Computed values

compound, symmetry, theory, ρ [g/cm^3], energy of cohesion [eV/atom]
ScGaB2O6, "R-3, no. 148", DFT-r2SCAN, 4.16, 6.44